Computed values

With r2SCAN+rVV10, we obtain for Br6 Cd1 Sn2 (R-3m) a valence-band hole effective mass within the ab plane of 3.7 m₀ and a mh* along c of 3.5 m₀.

With r2SCAN+rVV10, we obtain for KTi3Bi5 (P6/mmm) a K-site Vzz of 0.36 ×10²¹ V/m², an asymmetry parameter of the electric field gradient at K of 0.00, an abs(CQ) for K of 0.518 MHz, a maximum potassium nuclear quadrupole resonance (NQR) frequency of 0.259 MHz, a Ti-site Vzz of -6.06 ×10²¹ V/m² and an asymmetry parameter of the electric field gradient at Ti of 0.41.

With DFT (r2SCAN), we obtain for Ca1 Ga5 (Immm) an E_form of -0.26 eV/atom.

Calculations on Zr2Cr4Al3C3 i-MAX phase with DFT (r2SCAN) yield a plasma frequency of 1.71 eV, a √⟨v_F²⟩ of 1.76 ×10⁵ m/s, an electrical resistivity times electron MFP of 33.1 ×10⁻¹⁶ Ω m², a minimum plasma frequency of 1.21 eV, a largest principal plasma frequency of 1.92 eV and a product of resistivity and electron mean free path along the most favourable axis of 26.7 ×10⁻¹⁶ Ω m².

With DFT (r2SCAN), we obtain for Cu1 Fe1 Sb2 (P-3m1) a distance between the nearest iron and copper atoms of 2.59 Å and a distance between the nearest iron and antimony atoms of 2.69 Å.

With DFT (r2SCAN), we obtain for Ga3 Pt12 Rh1 (P4/mmm) a net magnetic moment μ of 0.14 μ_B/atom.

Calculations on K6CuSi2O8 (P-1) with r2SCAN+U yield a distance between the nearest silicon and oxygen atoms of 1.62 Å, a distance between the nearest copper and oxygen atoms of 1.95 Å and a distance between the nearest potassium and oxygen atoms of 2.63 Å.

With r2SCAN+rVV10, we obtain for Nb4 Se10 W1 (R3m) an E_form of -0.92 eV/atom.

With DFT (r2SCAN), we obtain for Ag4 S8 Te3 (R-3m) a plasma frequency of 1.21 eV, a √⟨v_F²⟩ of 3.01 ×10⁵ m/s, an electrical resistivity times electron MFP of 117 ×10⁻¹⁶ Ω m², a minimum plasma frequency of 0.87 eV, a largest principal plasma frequency of 1.35 eV and a product of resistivity and electron mean free path along the most favourable axis of 101 ×10⁻¹⁶ Ω m².

Calculations on Cu5(SeO3)4Cl2 (P21/c) with r2SCAN+U yield a number of 3d electrons per copper atom in filled states of 9.2, an occupied Cu 3d band center relative to the valence band maximum of -3.29 eV, a number of 4p electrons per selenium atom in filled states of 2.1, an occupied Se 4p band center relative to the valence band maximum of -4.90 eV, a number of 3p electrons per chlorine atom in filled states of 5.6 and an occupied Cl 3p band center relative to the valence band maximum of -2.13 eV.

With hybrid DFT (HSE06), we obtain for Rb4MnBr6 (R-3c) a computed E_gap of 4.71 eV.

Calculations on Pd7Bi2Se2 (C2/m) with DFT (r2SCAN) yield a Bi-site Vzz of -44.9 ×10²¹ V/m², an asymmetry parameter of the electric field gradient at Bi of 0.03, an abs(CQ) for Bi of 458 MHz, a maximum bismuth nuclear quadrupole resonance (NQR) frequency of 76.3 MHz, a Se-site Vzz of -18.2 ×10²¹ V/m² and an asymmetry parameter of the electric field gradient at Se of 0.32.

Calculations on Al8 Rh2 Zn1 (C2/m) with DFT (r2SCAN) yield an elastic constant C44 of 60.1 GPa, an elastic constant C55 of 78.5 GPa, an elastic constant C66 of 51.8 GPa, an elastic constant C15 of 6.9 GPa, an elastic constant C25 of -7.0 GPa and an elastic constant C35 of 6.1 GPa.

Calculations on Rh2 Se2 Y7 (Imm2) with DFT (r2SCAN) yield an E_form of -1.10 eV/atom.

Calculations on Rh1 Ru3 (Pmm2) with DFT (r2SCAN) yield a worst-axis resistivity scaling figure of merit ρ0 × λ of 6.10 ×10⁻¹⁶ Ω m².

With DFT (r2SCAN), we obtain for Si2 Zr1 (P6_222) a computed E_gap of 0.00 eV. Measurements on Si2 Zr1 (phase not stated) find a band gap of 0 eV (metallic, no gap).

Calculations on SrO (Pm-3m) with DFT (r2SCAN) yield a number of 2p electrons per oxygen atom in filled states of 5.4 and an occupied O 2p band center relative to the valence band maximum of -1.19 eV.

With DFT (r2SCAN), we obtain for Fe4 Mo1 Ti5 (P4/mmm) a number of 3d electrons per titanium atom in filled states of 2.9, a Ti 3d-band center vs. EF (occupied states) of -2.20 eV, a number of 4d electrons per molybdenum atom in filled states of 5.5, a Mo 4d-band center vs. EF (occupied states) of -2.07 eV, a number of 3d electrons per iron atom in filled states of 7.0 and a Fe 3d-band center vs. EF (occupied states) of -1.91 eV.

With r2SCAN+rVV10, we obtain for Ba3Sr2LaTe6 (C2/m) an elastic constant C11 of 88.7 GPa, an elastic constant C12 of 11.3 GPa, an elastic constant C13 of 14.4 GPa, an elastic constant C22 of 65.4 GPa, an elastic constant C23 of 37.5 GPa and an elastic constant C33 of 62.3 GPa.

With r2SCAN+U, we obtain for Ba1 O18 V13 (P-1) an elastic constant C11 of 252 GPa, an elastic constant C12 of 111 GPa, an elastic constant C13 of 105 GPa, an elastic constant C22 of 255 GPa, an elastic constant C23 of 96.3 GPa and an elastic constant C33 of 298 GPa.

With DFT (r2SCAN), we obtain for Au3 Ga4 La2 Sn1 (P-4m2) a number of 5p electrons per tin atom in filled states of 2.6 and a Sn 5p-band center vs. EF (occupied states) of -3.91 eV.

Calculations on Eu2 Ge1 Ni4 Si3 (P4mm) with DFT (r2SCAN) yield a density of states at the Fermi level of 0.89 per eV per atom.

Calculations on Pd1 Ti1 (P4/mmm) with DFT (r2SCAN) yield an imaginary part of the dielectric constant due to interband transitions at 0.5 eV of 56, an imaginary part of the dielectric constant due to interband transitions at 0.75 eV of 42, an imaginary part of the dielectric constant due to interband transitions at 1 eV of 32, an imaginary part of the dielectric constant due to interband transitions at 1.25 eV of 30, an imaginary part of the dielectric constant due to interband transitions at 1.5 eV of 23 and an imaginary part of the dielectric constant due to interband transitions at 2 eV of 15.

Calculations on Ga2 Pd4 Y3 (C2/m) with DFT (r2SCAN) yield a Ga-site Vzz of 8.14 ×10²¹ V/m², an asymmetry parameter of the electric field gradient at Ga of 0.29, an abs(CQ) for Ga of 33.7 MHz and a maximum gallium nuclear quadrupole resonance (NQR) frequency of 17.1 MHz.